DFT results

According to EAM (force field), Fe$_{5}$Co$_{4}$Pt [P4/mmm] (remark: doubtful: it relaxed to a cell whose proportions differ from the given one's by over 8%) has a bulk modulus of 204 GPa.
At the SevenNet-l3i5 (machine-learned potential) level, NaAgN2O4 [Cm] shows a bulk modulus of 18 GPa.
According to DFT-PBE, Pb$_{2}$SnS$_{2}$Se [P3m1] has a bulk modulus of 41 GPa.
At the GFN1-xTB (tight binding) level, InGaN2 [C2/m] shows a bulk modulus of 120 GPa.